{"compound": "rhombohedral NiMn2SnO6", "space_group": "R3", "system": "biaxial ε_∥ = +1.5%, (0001) plane", "method": "DFT (PBE)", "strain component in the direction normal to (0001) [%]": -1.539}
{"compound": "ilmenite-type MnSnO3", "system": "biaxial ε_∥ = -0.75%, (0001) plane", "method": "DFT (r2SCAN)", "strain component in the direction normal to (0001) [%]": 0.777}
{"compound": "wurtzite CdS", "system": "biaxial ε_∥ = +3%, (0001) plane", "method": "DFT (PBE)", "strain component in the direction normal to (0001) [%]": -2.571}
{"compound": "hexagonal MoSeTe", "space_group": "P-6m2", "system": "biaxial ε_∥ = -2%, (0001) plane", "method": "rev-vdW-DF2", "strain component in the direction normal to (0001) [%]": 1.033}
{"compound": "rhombohedral ordered GaP0.2As0.8", "space_group": "R3m", "system": "biaxial ε_∥ = +1%, (0001) plane", "method": "DFT (PBE)", "strain component in the direction normal to (0001) [%]": -0.418}
{"compound": "trigonal W2ZrS6", "space_group": "P3m1", "system": "biaxial ε_∥ = -0.5%, (0001) plane", "method": "PBE+D3(BJ)", "strain component in the direction normal to (0001) [%]": 0.185}
{"compound": "trigonal CuAlTe2", "space_group": "P3m1", "system": "biaxial ε_∥ = -3%, (0001) plane", "method": "DFT (PBEsol)", "strain component in the direction normal to (0001) [%]": 1.911}
{"compound": "trigonal Ta2Nb2CN3", "space_group": "P3m1", "system": "biaxial ε_∥ = +0.5%, (0001) plane", "method": "DFT (PBE)", "strain component in the direction normal to (0001) [%]": -0.255}
{"compound": "rhombohedral ordered Sn0.25Si0.25Ge0.5", "space_group": "R3m", "system": "biaxial ε_∥ = +2.4%, (0001) plane", "method": "DFT (PBE)", "strain component in the direction normal to (0001) [%]": -0.899}
{"compound": "wurtzite CuCl", "space_group": "P63mc", "system": "-1% biaxial strain in the (0001) plane", "method": "DFT (PBE)", "strain component in the direction normal to (0001) [%]": 1.080}
{"compound": "trigonal TiSnSe4", "space_group": "P3m1", "system": "biaxial ε_∥ = +1%, (0001) plane", "method": "PBE+D3(BJ)", "strain component in the direction normal to (0001) [%]": -1.468}
{"compound": "trigonal ordered Sn0.375Ge0.625", "space_group": "P3m1", "system": "biaxial ε_∥ = +1%, (0001) plane", "method": "DFT (PBEsol)", "strain component in the direction normal to (0001) [%]": -0.445}
{"compound": "hexagonal ZrMoS4", "space_group": "P-6m2", "system": "biaxial ε_∥ = +2%, (0001) plane", "method": "rev-vdW-DF2", "strain component in the direction normal to (0001) [%]": -0.770}
{"compound": "mu-Mo6Co7", "system": "biaxial ε_∥ = +1.6%, (0001) plane", "method": "DFT (PBEsol)", "strain component in the direction normal to (0001) [%]": -0.959}
{"compound": "hexagonal NiNbS4", "space_group": "P-6m2", "system": "biaxial ε_∥ = +1.2%, (0001) plane", "method": "PBE+D3(BJ)", "strain component in the direction normal to (0001) [%]": -0.223}
{"compound": "trigonal AlAsO4", "space_group": "P3121", "system": "biaxial ε_∥ = +3%, (0001) plane", "method": "DFT (PBEsol)", "strain component in the direction normal to (0001) [%]": -1.169}
{"compound": "InGa5As5Sb", "space_group": "P3m1", "system": "+2.4% biaxial strain in the (0001) plane", "method": "DFT (r2SCAN)", "strain component in the direction normal to (0001) [%]": -0.894}
{"compound": "trigonal Ag2PbAsI", "space_group": "P3m1", "system": "biaxial ε_∥ = -0.75%, (0001) plane", "method": "DFT (PBEsol)", "strain component in the direction normal to (0001) [%]": 0.857}
{"compound": "hexagonal ordered Ge1.5Si1.5N4", "space_group": "P-6", "system": "biaxial ε_∥ = +1.5%, (0001) plane", "method": "DFT (PBEsol)", "strain component in the direction normal to (0001) [%]": -0.594}
{"compound": "trigonal ordered Cd0.5Hg0.5Te", "space_group": "P3m1", "system": "biaxial ε_∥ = +2%, (0001) plane", "method": "DFT (PBEsol)", "strain component in the direction normal to (0001) [%]": -1.516}
{"compound": "hexagonal LaYH6O6", "space_group": "P-6", "system": "biaxial ε_∥ = +1.2%, (0001) plane", "method": "DFT (r2SCAN)", "strain component in the direction normal to (0001) [%]": -0.807}
{"compound": "trigonal MgZn2O3", "space_group": "P3m1", "system": "biaxial ε_∥ = -0.75%, (0001) plane", "method": "DFT (PBE)", "strain component in the direction normal to (0001) [%]": 0.544}
{"compound": "CdZnTe2", "space_group": "P3m1", "system": "-0.8% biaxial strain in the (0001) plane", "method": "DFT (PBEsol)", "strain component in the direction normal to (0001) [%]": 0.543}
{"compound": "trigonal S", "space_group": "P3121", "system": "biaxial ε_∥ = +2.25%, (0001) plane", "method": "PBE+D3(BJ)", "strain component in the direction normal to (0001) [%]": -0.351}